{"compound": "TiNbGe", "space_group": "P4/nmm, #129", "method": "HSE06 hybrid DFT", "electronic DOS in a window of about ±0.2 eV centered on the Fermi energy [states/eV per atom]": 0.461}